DFT results

The neutral nitrogen vacancy in TiVCN [P4/mmm] (cell size N_atoms = 32) was studied in r²SCAN, where its average outward displacement of the defect's nearest neighbors equals 0.094 angstrom and its largest atomic shift in the host crystal equals 0.120 angstrom.
Within r²SCAN, the neutral titanium vacancy in TiSi2-type titanium digermanide (cell size N_atoms = 36) is found to have an average outward displacement of the defect's nearest neighbors of -0.045 angstrom and a largest atomic shift in the host crystal of 0.131 angstrom.
Neutral antisite aluminum on the phosphorus sublattice (site 2 of 3) in Al₄P₃Sb [R3m] (cell size N_atoms = 32) was studied in PBE, where its average outward displacement of the defect's nearest neighbors equals 0.106 angstrom and its largest atomic shift in the host crystal equals 0.119 angstrom.
The neutral silicon vacancy (next to 3 Ge and 1 Sn) in Sn₅GeSi₄ [Cm] (cell size N_atoms = 30) was studied in PBEsol, where its average outward displacement of the defect's nearest neighbors equals -0.453 angstrom and its largest atomic shift in the host crystal equals 1.941 angstrom.
A neutral Se-on-Sn antisite in Cd2SnSe3 [P-3m1] (24-atom cell) was studied in PBE, where its average outward displacement of the defect's nearest neighbors equals -0.033 angstrom and its largest atomic shift in the host crystal equals 0.416 angstrom.
Within PBE, the neutral lithium vacancy (site 1 of 2) in Li₂Zn [Cm] (cell size N_atoms = 27) is found to have an average outward displacement of the defect's nearest neighbors of -0.035 angstrom and a largest atomic shift in the host crystal of 0.095 angstrom.
The neutral palladium vacancy (next to 3 Au, 2 In, 3 Pd and 3 Sn) in Pd₃AuInSn [P3m1] (cell size N_atoms = 36) was studied in PBE, where its average outward displacement of the defect's nearest neighbors equals -0.065 angstrom and its largest atomic shift in the host crystal equals 0.151 angstrom.
A neutral Na vacancy in NaSi2N3 [Cm] (36-atom cell) was studied in r²SCAN, where its average outward displacement of the defect's nearest neighbors equals 0.075 angstrom and its largest atomic shift in the host crystal equals 0.157 angstrom.
Within r²SCAN, the neutral carbon vacancy (site 2 of 2) in Si₆C₅Ge [P31m] (cell size N_atoms = 36) is found to have an average outward displacement of the defect's nearest neighbors of -0.100 angstrom and a largest atomic shift in the host crystal of 0.194 angstrom.
The neutral indium vacancy (site 3 of 4) in In₃SbBi₂ [Pmm2] (cell size N_atoms = 24) was studied in PBEsol, where its average outward displacement of the defect's nearest neighbors equals -0.057 angstrom and its largest atomic shift in the host crystal equals 0.234 angstrom.
Within rev-vdW-DF2, a neutral Te-on-Pt antisite in SnPtTe4 [P2/m] (24-atom cell) is found to have an average outward displacement of the defect's nearest neighbors of 0.311 angstrom and a largest atomic shift in the host crystal of 0.377 angstrom.
Within PBE, a neutral monovacancy in aluminum (Al) (cell size N_atoms = 27) is found to have an average outward displacement of the defect's nearest neighbors of -0.035 angstrom and a largest atomic shift in the host crystal of 0.035 angstrom.